First-principles data

[rev-vdW-DF2] thallium gold selenide (TlAuSe) (#129): K0 = 37 GPa
[r²SCAN] potassium platinum gold oxide (K5PtAuO2) (#123): K0 = 26 GPa
[r²SCAN] tungsten silicide (W3Si2) (#127), in the unit cell of Nb3Si2: K0 = 162 GPa
[PET-OMat-S (machine-learned potential)] Sc6CuTeSe (#189): K0 = 73 GPa
[PET-OMat-S+D3(BJ) (machine-learned potential)] ordered Sn0.375Ge0.3125Si0.3125 (#156): K0 = 45 GPa
[PET-OMat-S (machine-learned potential)] cobalt platinum arsenide (CoPtAs) (#216), in the unit cell of CoNiAs: K0 = 347 GPa
[r2SCAN+D3(BJ)] Sn2TeS6 (#162): K0 = 33 GPa
[SevenNet-0 (machine-learned potential)] NbIr2Cu3Al2 intermetallic (#156): K0 = 164 GPa
[GGA-PBEsol] Sc2Co3Al (P63/mmc): K0 = 150 GPa
[GGA-PBEsol] ordered MgS0.6Se0.4 (#71): K0 = 72 GPa
[HISS] KHI2 (#166): K0 = 8 GPa
[PET-MAD-S 1.6 (machine-learned potential)] ZrSi5C6 (#115) (remark: doubtful: the cell is unstable against strain in DFT): K0 = 195 GPa
[GGA-PBEsol] PbBiAsS5 (P-1): K0 = 25 GPa
[PET-OMat-S (machine-learned potential)] Ni4RhAl5 (P4/mmm): K0 = 164 GPa
[SevenNet-l3i5 (machine-learned potential)] GaIn5N3Sb3 (#25) (remark: doubtful: it relaxed to a cell whose proportions differ from the given one's by over 8%): K0 = 56 GPa
[BEEF-vdW] terbium platinum arsenide (TbPtAs) (#216): K0 = 87 GPa